First-principles data

## a-InZnO (In:Zn = 2:1), In atom (bonded to 4 O at 2.04 to 2.09 Å), defect-free quenched configuration #7
r²SCAN with semicore states results
remark: such values missed their lab check, which had only other elements; a learned potential made the glass
¹¹⁵In quadrupolar coupling constant C_Q: 133 MHz

## a-In–Ga–Zn–O with cation ratio In:Ga:Zn = 2:1:3, In atom (bonded to 6 O; 3.56 Å from the defect) at interstitial H (charge +1; as a hydroxyl; nearest metals Zn at 2.4 Å, In at 2.5 Å, Zn at 2.7 Å, In at 2.7 Å and Ga at 3.0 Å)
r2SCAN results
remark: such values missed their lab check, which had only other elements; a learned potential made the glass; includes a lasting rearrangement of the glass
¹¹⁵In quadrupolar coupling constant C_Q: 288 MHz
η (EFG): 0.81

## a-In–Ga–Zn–O with cation ratio In:Ga:Zn = 1:1:4, In atom (bonded to 7 O; to 6 O without the defect; 2.64 Å from the defect) at interstitial H (charge -1; as a hydroxyl; nearest metals Zn at 2.5 Å, In at 2.6 Å, Zn at 2.9 Å, In at 2.9 Å and Zn at 3.4 Å)
r2SCAN results
remark: such values missed their lab check, which had only other elements; a learned potential made the glass; metals trap two of the electrons, and in HSE06 such forms are almost never as stable as charge +1; includes a lasting rearrangement of the glass
¹¹⁵In quadrupolar coupling constant C_Q: 134 MHz
η (EFG): 0.57

## amorphous In-Ga oxide (In:Ga = 1:5), In atom (bonded to 6 O; 3.79 Å from the defect) at an O vacancy holding one H (charge -1; as H on metal; the missing O was bonded to 3 Ga; nearest metals Ga at 1.8 Å, Ga at 1.8 Å, Ga at 2.0 Å, Ga at 3.3 Å and Ga at 3.6 Å)
HSE06 on r²SCAN geometries results
remark: such values missed their lab check, which had only other elements; a learned potential made the glass; metals trap two of the electrons, and in HSE06 such forms are almost never as stable as charge +1
¹¹⁵In quadrupolar coupling constant C_Q: 189 MHz

## a-In–Ga–Zn–O with cation ratio In:Ga:Zn = 3:1:2, In atom (with a share of the trapped electrons; neighbours O at 2.13, 2.17, 2.23 and 2.39 Å; nearest metal Zn at 3.05 Å; 1.87 Å from the defect) at an O vacancy (charge 0; the missing O was bonded to 3 In; nearest metals In at 1.9 Å, In at 1.9 Å, In at 2.3 Å, Zn at 3.5 Å and Zn at 3.5 Å)
HSE06 on r²SCAN geometries results
remark: such values missed their lab check, which had only other elements; a learned potential made the glass
¹¹⁵In quadrupolar coupling constant C_Q: -153 MHz
η (EFG): 0.23

## a-In–Ga–Zn–O with cation ratio In:Ga:Zn = 4:1:1, In atom (with a share of the trapped electrons; neighbours O at 2.13, 2.17, 2.22, 2.32 and 2.41 Å; nearest metal In at 2.89 Å; 2.69 Å from the defect) at interstitial H (charge -1; as a hydroxyl; nearest metals In at 2.6 Å, In at 2.7 Å, In at 2.7 Å, In at 2.7 Å and In at 2.7 Å)
LAK on r²SCAN geometries results
remark: such values missed their lab check, which had only other elements; a learned potential made the glass; the structure isn't a minimum in HSE06; it may ionize in a larger cell; metals trap two of the electrons, and in HSE06 such forms are almost never as stable as charge +1
¹¹⁵In quadrupolar coupling constant C_Q: -154 MHz
η (EFG): 0.70

## a-InGaO (In:Ga = 1:1), In atom (bonded to 5 O; 3.75 Å from the defect) at an O vacancy with one H 3.0 Å away (charge +1; as H on metal; the missing O was bonded to 2 In and 2 Ga; the metals nearest to the vacant site are In at 2.2 Å, Ga at 2.4 Å, Ga at 2.4 Å, In at 2.8 Å and Ga at 3.4 Å)
LAK on r²SCAN geometries results
remark: such values missed their lab check, which had only other elements; a learned potential made the glass; the sign means little, as η is near 1
¹¹⁵In quadrupolar coupling constant C_Q: -269 MHz

## amorphous In2O3, In atom (bonded to 5 O at 2.09 to 2.21 Å), defect-free quenched configuration #7
LAK on r²SCAN geometries results
remark: such values missed their lab check, which had only other elements; a learned potential made the glass
¹¹⁵In quadrupolar coupling constant C_Q: 193 MHz